cubic CdSe (110) on top of CuAlTe2 (110), fit 4 / r²SCAN+rVV10 / ideal work of separation 0.28 J/m^2 / min. cross-interface atomic distance 2.44 Å / interface dipole 0.09 eV
Si substituting for Ga at the Pd(001)/GaAs(001) interface, 1.56×10¹⁴ per cm² / r²SCAN (remark: a lone dopant may differ; an idealized interface; this method failed its lab check on Si and Ge) / energy change on moving the impurity from the main interface site to the Ga site in the bulk of GaAs 1.79 eV / energy change on moving the impurity from the main interface site to the Ga site in the 7th atomic layer of GaAs 1.50 eV / relative energy (substituting for Ga in atomic layer 3 of GaAs, vs. main interface site) 0.88 eV / energy with respect to the main interfacial site when replacing gallium in the first atomic layer of GaAs 0.00 eV